{"formula": "Ca3Co4Ga2", "sg": "C2/m", "case": "(001) surface, 7.7 Å film", "xc": "PBEsol+DMFT", "largest long-lived d-shell local moment in the paramagnetic state [μ_B]": 0.913, "largest instantaneous d-shell moment m_inst [μ_B]": 1.494, "QP mass enhancement": 2.858}
{"formula": "RhCoNi4Al6", "sg": "Pmm2", "case": "neutral Ni vacancy (site 4 of 4), 24-atom cell", "xc": "PBEsol+DMFT", "largest long-lived d-shell local moment in the paramagnetic state [μ_B]": 0.340, "largest instantaneous d-shell moment m_inst [μ_B]": 1.357}
{"formula": "Zr3Cr2N5", "sg": "C2/m", "case": "neutral Zr vacancy (site 1 of 2), 30-atom cell", "xc": "PBEsol+DMFT", "largest long-lived d-shell local moment in the paramagnetic state [μ_B]": 2.583, "largest instantaneous d-shell moment m_inst [μ_B]": 2.878}
{"formula": "CoB", "sg": "Cmcm", "xc": "PBEsol+DMFT", "largest long-lived d-shell local moment in the paramagnetic state [μ_B]": 0.098, "largest instantaneous d-shell moment m_inst [μ_B]": 1.411, "QP mass enhancement": 1.312}